TASK on r2SCAN+rVV10 geometries predicts that As-doped 2H-MoSe2 (P63/mmc) with 1.56% of Se sites substituted (5.0×10²⁰ cm⁻³) (bulk layered material, ordered neutral dopants, lattice constants fixed at pristine r2SCAN+rVV10 values, SOC neglected) (remark: not checked against measurements) has a Fermi level depth below the valence band maximum (undoped host, rigid-band approximation, same hole concentration) of 0.254 eV and a Fermi-level DOS of the undoped crystal in the rigid-band approximation (RBA) at the same hole density p of 3.1e+21 per eV per cm³.

TASK on r2SCAN+rVV10 geometries predicts that 2H-MoS2 (P63/mmc) with Ta on 4.17% of the Mo sites (7.7×10²⁰ cm⁻³) (bulk layered crystal, periodic array of neutral dopants, at the undoped r2SCAN+rVV10 lattice, no spin-orbit coupling) (remark: not checked against measurements) has a Fermi level depth below the valence band maximum (undoped host, rigid-band approximation, same hole concentration) of 0.400 eV and a Fermi-level DOS of the undoped crystal in the rigid-band approximation (RBA) at the same hole density p of 3.2e+21 per eV per cm³.

r2SCAN predicts that B-doped 3C-SiC (F-43m) with 6.25% of the C sites substituted (3.0×10²¹ cm⁻³) (periodically repeated neutral dopants, lattice constants fixed at the undoped r2SCAN values, no SOC) (remark: not checked against measurements; the Fermi level is uncertain) has an energy difference between the valence band edge and the Fermi level (Ev − EF) of 0.195 eV and a distance of the Fermi level below the bottom of the conduction band of 1.601 eV.

TASK on r2SCAN geometries predicts that Si3Ge (P-4m2) with Al on 2.08% of the Si sites (7.5×10²⁰ cm⁻³) (ordered alloy, periodic array of neutral dopants, site beside 2 Si and 2 Ge, at the undoped r2SCAN lattice, site symmetry mm2, no spin-orbit coupling) (remark: not checked against measurements; another form is close in energy, and other methods may prefer it) has a Fermi energy measured down from the top of the valence band in the dopant-free host with as many holes and a uniform neutralizing background of 0.317 eV.

HSE06 on r2SCAN geometries predicts that heavily indium-doped germanium (Fd-3m, 3.12% of sites substituted, 1.4×10²¹ cm⁻³) (periodic charge-neutral doping, pristine r2SCAN lattice constants, SOC not included, using the L-valley conduction band edge) (remark: not checked against measurements) has a Fermi level depth below the valence band maximum (undoped host, rigid-band approximation, same hole concentration) of 0.489 eV and a Fermi-level DOS of the undoped crystal in the rigid-band approximation (RBA) at the same hole density p of 4.7e+21 per eV per cm³.

r2SCAN gives GaAs (F-43m) with Zn on 3.7% of the Ga sites (8.1×10²⁰ cm⁻³) (periodic array of neutral dopants, at the undoped r2SCAN lattice, no spin-orbit coupling) (remark: not checked against measurements) a Fermi energy measured down from the top of the valence band in the dopant-free host with as many holes and a uniform neutralizing background of 0.251 eV.

TASK on r2SCAN+rVV10 geometries predicts that 2H-WS2 (P63/mmc) with Nb on 4.17% of the W sites (7.7×10²⁰ cm⁻³) (bulk layered crystal, periodic array of neutral dopants, at the undoped r2SCAN+rVV10 lattice, no spin-orbit coupling) (remark: not checked against measurements) has a Fermi energy measured down from the top of the valence band in the dopant-free host with as many holes and a uniform neutralizing background of 0.440 eV.

TASK on r2SCAN+rVV10 geometries predicts that Nb-doped 2H-MoSe2 (P63/mmc) with 3.12% of Mo sites substituted (5.0×10²⁰ cm⁻³) (bulk layered material, ordered neutral dopants, lattice constants fixed at pristine r2SCAN+rVV10 values, SOC neglected) (remark: not checked against measurements) has a Fermi level depth below the valence band maximum (undoped host, rigid-band approximation, same hole concentration) of 0.254 eV and a Fermi-level DOS of the undoped crystal in the rigid-band approximation (RBA) at the same hole density p of 3.1e+21 per eV per cm³.

r2SCAN gives SiGe:Al (F-43m, N_Al = 8.7×10²⁰ cm⁻³, 3.7% of Si sites) (ordered alloy, periodically repeated neutral dopants, lattice constants fixed at the undoped r2SCAN values, no SOC) (remark: not checked against measurements) a Fermi energy measured down from the top of the valence band in the dopant-free host with as many holes and a uniform neutralizing background of 0.328 eV.

LAK on r2SCAN geometries predicts that SiGe:In (F-43m, N_In = 8.7×10²⁰ cm⁻³, 3.7% of Ge sites) (ordered alloy, periodically repeated neutral dopants, lattice constants fixed at the undoped r2SCAN values, no SOC) (remark: not checked against measurements) has a Fermi energy measured down from the top of the valence band in the dopant-free host with as many holes and a uniform neutralizing background of 0.320 eV.

TASK on r2SCAN geometries predicts that 4.5×10²⁰ cm⁻³ Al-doped SiC (polytype 3C, F-43m, Si-site dopant fraction 0.926%) (periodically repeated neutral dopants, lattice constants fixed at the undoped r2SCAN values, no SOC) (remark: not checked against measurements) has a Fermi level depth below the valence band maximum (undoped host, rigid-band approximation, same hole concentration) of 0.068 eV and a Fermi-level DOS of the undoped crystal in the rigid-band approximation (RBA) at the same hole density p of 9.1e+21 per eV per cm³.

LAK on r2SCAN+rVV10 geometries gives 2H-WSe2 (P63/mmc) with Ta on 2% of the W sites (3.2×10²⁰ cm⁻³) (bulk layered crystal, periodic array of neutral dopants, at the undoped r2SCAN+rVV10 lattice, no spin-orbit coupling) (remark: not checked against measurements; the sampled k-points may miss some valleys) a Fermi energy measured down from the top of the valence band in the dopant-free host with as many holes and a uniform neutralizing background of 0.207 eV.

r2SCAN on r2SCAN+rVV10 geometries predicts that As-doped 2H-WSe2 (P63/mmc) with 1.56% of Se sites substituted (5.0×10²⁰ cm⁻³) (bulk layered material, ordered neutral dopants, lattice constants fixed at pristine r2SCAN+rVV10 values, SOC neglected) (remark: not checked against measurements; the sampled k-points may miss some valleys) has an energy difference between the valence band edge and the Fermi level (Ev − EF) of 0.227 eV and a distance of the Fermi level below the bottom of the conduction band of 1.327 eV.

TASK on r2SCAN geometries gives Ge (Fd-3m) with B on 0.781% of the Ge sites (3.4×10²⁰ cm⁻³) (periodic array of neutral dopants, at the undoped r2SCAN lattice, no spin-orbit coupling, conduction band edge taken at L) (remark: not checked against measurements) an energy difference between the valence band edge and the Fermi level (Ev − EF) of 0.233 eV and a distance of the Fermi level below the bottom of the conduction band of 0.997 eV.

HSE06 on r2SCAN geometries gives Si3Ge (P-4m2) doped with boron to 3.8×10²⁰ cm⁻³ (3.12% of the germanium sites) (ordered alloy, periodically repeated neutral dopants, lattice constants fixed at the undoped r2SCAN values, no SOC) (remark: not checked against measurements) a Fermi level depth below the valence band maximum (undoped host, rigid-band approximation, same hole concentration) of 0.180 eV and a Fermi-level DOS of the undoped crystal in the rigid-band approximation (RBA) at the same hole density p of 3.4e+21 per eV per cm³.

LAK on r2SCAN geometries gives InP (F-43m) with Be on 3.7% of the In sites (7.3×10²⁰ cm⁻³) (periodic array of neutral dopants, at the undoped r2SCAN+rVV10 lattice, no spin-orbit coupling) (remark: not checked against measurements) an energy difference between the valence band edge and the Fermi level (Ev − EF) of 0.177 eV and a distance of the Fermi level below the bottom of the conduction band of 1.777 eV.